Simulation summary

compound & system & theory & Ge-Si distance of the bond formed in the reaction, in the product geometry [Å] & H-Si distance of the bond formed in the reaction, in the product geometry [Å] \\
\hline
dimerized Si(100)-(2×1) surface saturated with one Cl atom per dimer atom & reaction Ge2H6 → GeH2(GeH3)* + H* (opening one of the surface's Si-Si bonds), 1.18 nm² cell & r2SCAN+rVV10 & 2.37 & 1.50 \\